DFT results

Li2HSbS4 (P1) / HSE06 / calculated smallest valence-to-conduction band gap at the same k-point: 3.151 eV
ScPb2PO6 (P4/mmm) / r²SCAN / calculated smallest valence-to-conduction band gap at the same k-point: 1.250 eV
C6F4I2 (P2_1/c), biaxially strained by +1% in the (001) plane / r2SCAN+rVV10+SOC / calculated smallest valence-to-conduction band gap at the same k-point: 3.160 eV
Zr2SOH2Br2 (Pm), [100], [010] shear strain component = +3.6% / HSE06+D3 / calculated smallest valence-to-conduction band gap at the same k-point: 3.553 eV / median ħω of optical transitions: 7.091 eV / energy difference ΔE with respect to the unstrained lattice: 5.007 meV per atom / shearing stress: 2.573 GPa
C4H8N2O4 (C2/m), [100], [010] shear strain component = +3.6% / rVV10 / calculated smallest valence-to-conduction band gap at the same k-point: 2.826 eV
Ag3TlGa2Se6 (I-4) / HSE06 / calculated smallest valence-to-conduction band gap at the same k-point: 0.828 eV
GaAs5Se6Te3 (P3m1) / HSE06+D3(BJ) / calculated smallest valence-to-conduction band gap at the same k-point: 0.778 eV
HfPt2SSe5 (P3m1) / r2SCAN-L / calculated smallest valence-to-conduction band gap at the same k-point: 0.938 eV